DFT results

Task: estimate the r2SCAN+U result for Mn$_{4}$O$_{8}$H$_{3}$ in P1, triclinic.
Answer: density 4.30 g/cm3

Task: estimate the r2SCANh result for AlLi$_{3}$P$_{2}$ in Cmce, orthorhombic.
Answer: volume per atom 16.2 Å³ per atom

Task: estimate the PBE force theorem result for CoMnSi2N4 in P21 (transition: Néel).
Answer: θ$_{CW}$ (magnetic force theorem) -1096 K, magnon bandwidth from the magnetic force theorem 153 meV and magnon speed v$_{m}$ (force theorem) 51.1 km/s

Task: estimate the DFT (PBE) result for V$_{5}$Ba$_{2}$O$_{9}$ in P4/mmm, tetragonal.
Answer: volume per atom 11.5 Å³ per atom

Task: estimate the r2SCAN+rVV10 result for SnZn$_{2}$S$_{4}$ in Imma, orthorhombic.
Answer: volume per atom 19.8 Å³ per atom

Task: estimate the r2SCAN, harmonic result for CdNaKTe$_{2}$ in I$\bar{4}$m2, tetragonal (element: K).
Answer: lowest Γ-point optical phonon frequency (r2SCAN, negative if imaginary) 47 cm^-1, r2SCAN frequency of the highest-lying Γ phonon before the LO-TO correction 212 cm^-1, lowest r2SCAN vibrational frequency among modes that double the unit cell (negative for an imaginary mode) -2 cm^-1 and maximum phonon frequency (r2SCAN) 220 cm^-1

Task: estimate the DFT (PBE) result for CdMg$_{2}$P$_{2}$ in P3m1, trigonal.
Answer: volume per atom 20.3 Å³ per atom

Q: What does DFT (r2SCAN) give for PbNi$_{2}$Sb in P$\bar{6}$m2, hexagonal?
A: The density is 10.37 g/cm3, the E$_{hull}$ (compound itself excluded from the hull) is 25 meV atom⁻¹, the atomisation energy per atom is 3.77 eV atom⁻¹ and the electronic density of states at the Fermi level N(E$_{F}$) is 0.59 per eV per atom.

Q: What does rev-vdW-DF2 give for Bi2OS2 in P4/nmm?
A: The density is 7.51 g/cm3 and the E$_{hull}$ (compound itself excluded from the hull) is -7 meV atom⁻¹.

Task: estimate the DFT (PBEsol) result for SnLi$_{5}$ in Immm, orthorhombic.
Answer: formation energy per atom -0.30 eV atom⁻¹

Task: estimate the r2SCAN+rVV10 result for BiCsTe$_{2}$ in R$\bar{3}$m, rhombohedral.
Answer: bulk modulus K 29 GPa

Q: What does PBE+U linear response, Monte Carlo give for ZrCuSiAs-type MnLaAsO (transition: Néel)?
A: The Néel temperature from linear-response theory is 237 K.
As measured, it has a Néel temperature of 360 K (ZrCuSiAs type).